Simulation summary

We ran PBEsol ΔSCF on r2SCAN+rVV10 geometries on a surface Hf atom (bonded to 5 O, and to O of the adsorbate; 0.8 Å below the adsorbate-free surface's top heavy atom) beside reacted O3 (split into O2 (on Hf) and O (on Hf and O)) on HfO$_{2}$(001) (monoclinic, clean surface) (at a coverage of 0.95/nm²) (remark: its lab check passed, but had no case like this; the surface is metastable, as it has a lower form; its calibration, in a metal, may not carry over; other products may be lower; less sure for a transition metal in a compound) and found that its Hf 4f7/2 binding energy (referenced to the vacuum level of the adsorbate-free surface, calibrated to one measured line) is 21.65 eV.